Simulation summary

[LDA] IrGe₄ in P3₁21, As_Ge center (site 2 of 3), on 1 of 24 sublattice sites: mean density of states in a window of roughly ±0.4 eV centred on EF = 0.220 states/eV per atom
[PBEsol] NiPdCo₂ in I4̄m2, V_Pd⁰ center, 32-atom host supercell: mean density of states in a window of roughly ±0.4 eV centred on EF = 1.181 states/eV per atom, spin polarisation in the vicinity of the Fermi level = -70.35 %, M_tot per cell = 35.93 Bohr magnetons, maximum local spin moment = 1.877 Bohr magnetons
[optB88-vdW] Mg3IrAu2 in P4/mmm, Cd substituting for Mg (next to 4 Au, 4 Ir and 6 Mg), 1 in 12: mean density of states in a window of roughly ±0.4 eV centred on EF = 0.305 states/eV per atom
[r²SCAN+SOC] AlIrMo₄Nb₂ in Pm, V_Nb⁰ center (site 1 of 2), 32-atom host supercell: mean density of states in a window of roughly ±0.4 eV centred on EF = 0.864 states/eV per atom
[r²SCAN+rVV10] Al₁₀Nb₃Ti₃ in Cmmm: mean density of states in a window of roughly ±0.4 eV centred on EF = 0.484 states/eV per atom
[LDA] Zr6FeBi2 in P31m: mean density of states in a window of roughly ±0.4 eV centred on EF = 1.013 states/eV per atom
[r²SCAN+D3(BJ)] Ru₂WTa₃ in P4/mmm: mean density of states in a window of roughly ±0.4 eV centred on EF = 0.697 states/eV per atom
[PBEsol] Hf2MnFeIr2Al2 in P-4m2, V substituting for Mn, 1 in 4 (remark: doubtful): mean density of states in a window of roughly ±0.4 eV centred on EF = 0.605 states/eV per atom, spin polarisation in the vicinity of the Fermi level = -1.32 %, M_tot per cell = 2.534 Bohr magnetons, maximum local spin moment = 2.236 Bohr magnetons
[MGGAC] La2Ni2FeRuAl4 in P-4m2: mean density of states in a window of roughly ±0.4 eV centred on EF = 0.705 states/eV per atom, spin polarisation in the vicinity of the Fermi level = -12.75 %, maximum local spin moment = 2.604 Bohr magnetons
[HSE06] Al₄CuMo in P4/mmm, W_Mo center, on 1 of 4 sublattice sites: mean density of states in a window of roughly ±0.4 eV centred on EF = 0.390 states/eV per atom
[r²SCAN+D3(BJ)] Nb15Ru in Pm-3m, neutral Nb vacancy (site 2 of 4), 32-atom cell: mean density of states in a window of roughly ±0.4 eV centred on EF = 1.048 states/eV per atom
[mBEEF] Al₅Mo in P6₃22: mean density of states in a window of roughly ±0.4 eV centred on EF = 0.191 states/eV per atom